rev-vdW-DF2 gives O* + HI* → I* + OH* on Mo(111) a transition-state I–H bond length for the bond being broken of 1.73 Å, a transition-state H–O distance for the bond being formed of 3.38 Å, an absolute value of the transition-state imaginary frequency, frozen slab of 21 cm⁻¹, a net QTAIM charge on the adsorbate in the transition state of -1.16 e and a zero-point energy correction to the forward activation energy of -0.02 eV. rev-vdW-DF2 gives the surface reaction HI(ads) → H(ads) + I(ads) on N/Ti-terminated TiN(100) (remark: the saddle is mainly another motion than the bond's breaking) a transition-state I–H bond length for the bond being broken of 1.65 Å, an absolute value of the transition-state imaginary frequency, frozen slab of 135 cm⁻¹ and a net QTAIM charge on the adsorbate in the transition state of -0.04 e. rev-vdW-DF2 gives the splitting of surface-bound HI into adsorbed hydrogen and iodine atoms on Si-terminated tetragonal MoSi2(112) a transition-state I–H bond length for the bond being broken of 1.81 Å, an absolute value of the transition-state imaginary frequency, frozen slab of 81 cm⁻¹, a net QTAIM charge on the adsorbate in the transition state of -0.18 e and a zero-point energy correction to the forward activation energy of -0.06 eV. rev-vdW-DF2 predicts that HI_ads + O_ads -> OH_ads + I_ads on NbSi2(10-12) (Si-terminated) (remark: the surface itself rearranges) has a transition-state I–H bond length for the bond being broken of 1.76 Å, a transition-state H–O distance for the bond being formed of 1.46 Å, an absolute value of the transition-state imaginary frequency, frozen slab of 241 cm⁻¹, a net QTAIM charge on the adsorbate in the transition state of -1.38 e and a zero-point energy correction to the forward activation energy of -0.03 eV. rev-vdW-DF2 predicts that HI* dissociation into H* + I* over Si-terminated IrSi(011) (axis order b < a < c) (remark: the saddle is mainly another motion than the bond's breaking) has a transition-state I–H bond length for the bond being broken of 1.64 Å, an absolute value of the transition-state imaginary frequency, frozen slab of 163 cm⁻¹, a net QTAIM charge on the adsorbate in the transition state of 0.11 e and a zero-point energy correction to the forward activation energy of -0.01 eV.